DFT results

Within PET-OMat-S (machine-learned potential), Au1 B2 Cu1 S4 in P1 is found to have an E_form of -0.19 eV/atom.
Al4 Mg2 Sr3 in C2/m was studied in PET-OMat-S (machine-learned potential), where its E_form equals -0.14 eV/atom.
As1 Na1 Rb2 in P63/mmc was studied in DFT-HSE06, where its E_form equals -0.37 eV/atom.
Within DFT-r2SCAN, Ir3 S1 Se1 Te4 in Cm is found to have an E_form of -0.37 eV/atom.
Within PET-MAD-S 1.6 (machine-learned potential), Hg1 Se2 Tl2 in Pbam is found to have an E_form of -0.37 eV/atom.
Ag1 Mg6 Rh1 in I4/mmm was studied in optB86b-vdW (remark: doubtful: it includes the strain energy of another functional's geometry), where its E_form equals -0.20 eV/atom.
Pd6 Sb3 Y2 in P-62m was studied in DFT-r2SCAN, where its E_form equals -0.73 eV/atom.
Within SevenNet-0 (machine-learned potential), Fe4 Mn3 in Fmm2 is found to have an E_form of -0.06 eV/atom.
Within PET-OMat-S (machine-learned potential), Co1 Fe1 Ni3 in I4mm is found to have an E_form of -0.01 eV/atom.
Within DFT-r2SCAN, Ga1 In6 Sn2 in C2/m is found to have an E_form of 0.07 eV/atom.
Within DFT-r2SCAN, Cu4 In2 Sb1 Sn1 in Pm is found to have an E_form of 0.06 eV/atom.
As2 Si1 Ti3 Zr3 in P-62m was studied in DFT (LDA) (remark: doubtful: it includes the strain energy of another functional's geometry), where its E_form equals -1.04 eV/atom.
Ni1 Si2 Zr1 in Cmcm was studied in DFT (LDA) (remark: doubtful: it includes the strain energy of another functional's geometry), where its E_form equals -0.84 eV/atom.
Co4 Cu1 Ni5 in Cm was studied in DFT-HSE06 (remark: doubtful: it includes the strain energy of another functional's geometry), where its E_form equals -0.03 eV/atom.
Co1 Fe1 Si1 in Pnma was studied in MACE-MPA-0 (machine-learned potential), where its E_form equals -0.41 eV/atom.
In2STe2 in Imm2 was studied in PET-OMAD-S (machine-learned potential), where its E_form equals -0.34 eV/atom.